DFT results

SrLaZnSbO6 [P-1], V_{O} defect by the study of a defect in HSE06 (with r2SCAN's lattice and size correction) -> HSE06-calculated depth of the deepest anion vacancy defect level, measured from the nearer of the VBM and CBM 1.75 eV, donor level below the CBM (HSE06) 1.75 eV
BaSiP2 [C2/c], V_{P} defect by the study of a defect in HSE06 (with r2SCAN's lattice and size correction) -> HSE06-calculated depth of the deepest anion vacancy defect level, measured from the nearer of the VBM and CBM 0.53 eV
Bi2CdGeS6 [Pmn2_1], V_{S} defect by the study of a defect in HSE06 (with r2SCAN+rVV10's lattice and size correction) -> HSE06-calculated depth of the deepest anion vacancy defect level, measured from the nearer of the VBM and CBM 1.13 eV
Ta2O5 [Pmmn], V_{O} defect by a hydrogen-like model (on r2SCAN's band mass) (remark: a hydrogen-like estimate) -> HSE06-calculated depth of the deepest anion vacancy defect level, measured from the nearer of the VBM and CBM 0.02 eV, donor level below the CBM (HSE06) 0.00 eV
LiMgCd3InO6 [Fdd2], O vacancy by the study of a defect in HSE06 (with r2SCAN's lattice and size correction) -> HSE06-calculated depth of the deepest anion vacancy defect level, measured from the nearer of the VBM and CBM 0.17 eV, donor level below the CBM (HSE06) 0.09 eV